Crystal	Space group	Functional	Remark	E_form [eV atom⁻¹]
ordered Sr0.5Ca0.5LiP	P-3m1	DFT (PBEsol)	-	-1.03
Sc2ZnTiO6	R-3	DFT-LDA	-	-3.27
MnHgS2	P3m1	DFT (PBEsol)	-	-0.27
Ti3C2N	P-3m1	MACE-MPA-0 (machine-learned potential)	-	-1.20
NbW3S2Se6	P3m1	vdW-DF3-opt2	-	-0.75
YBiO3	R3c	LAK	-	-2.61
Ti2N2O	Cmc21	DFT-LDA	-	-2.04
Hf2ZnGa5	Cmmm	PET-MAD-S 1.6 (machine-learned potential)	-	-0.35
RbCuO	I4/mmm	MACE-MPA-0 (machine-learned potential)	-	-1.05
Ag6Ga	C2/m	DFT (PBEsol)	-	-0.02
IrW3O8	Immm	r2SCAN meta-GGA	-	-1.74
La3LuS4	Cmmm	DFT (PBEsol)	-	-2.17
LaNiN	P42/mmc	MACE-MPA-0 (machine-learned potential)	-	-0.89
Ti3WAl2	P-3m1	PET-MAD-S 1.6 (machine-learned potential)	-	-0.33
Pd5InP	P4/mmm	r²SCAN+rVV10	-	-0.62
Ca3FeCu2O6	C2/m	DFT (PBEsol)	-	-1.95
ordered Ba0.5Ca0.5N6	Pm	vdW-DF	-	-0.27
ZnLaRu2Ge2	P4mm	r2SCAN meta-GGA	-	-0.46
Sn3Ge2Si	Imm2	r2SCAN meta-GGA	-	0.05
Ca2Rh3Zn	R-3m	r²SCAN+D3(BJ)	-	-0.51
PrNiB2	Amm2	DFT (PBEsol)	not the ground state	-0.24
BaAg2Ge2	I4/mmm	MACE-MPA-0 (machine-learned potential)	-	-0.35
SrGeV2O8	C2/m	mBEEF	-	-2.60
Ta4N3	I4/mmm	r2SCAN meta-GGA	-	-1.06